We ran DFT (r2SCAN) on CaMgRh2B2 in #164 and found that its net magnetization is 0.00 Bohr magnetons per atom.